With rev-vdW-DF2, we obtain for HI adsorbed on bare Rh(111) (coverage 1.01 per nm², intact) (remark: at best metastable, as a reacted form is lower in r2SCAN+rVV10) a d_min(I_ads-Rh_surf) of 2.65 Å.
With rev-vdW-DF2, we obtain for AlClI3 adsorbed on RhAl(110) exposing both Al and Rh atoms (remark: some starts fell apart, so it may be short-lived) a d_min(I–Rh), adsorbate I to surface Rh of 2.78 Å, a d_min(I–Al), adsorbate I to surface Al of 3.15 Å, an Al-Cl bond length of the adsorbed species of 2.11 Å and a longest aluminum-iodine bond length in the adsorbate of 2.69 Å.
Calculations on SiI2 adsorbed on Si-terminated MnP-type RhSi(011) (axes b < a < c) with rev-vdW-DF2 (remark: some starts fell apart, so it may be short-lived) yield a d_min(I–Rh), adsorbate I to surface Rh of 3.16 Å, a d_min(Si–Rh), adsorbate Si to surface Rh of 2.33 Å, a d_min(I–Si), adsorbate I to surface Si of 2.78 Å and a longest iodine-silicon bond length in the adsorbate of 2.71 Å.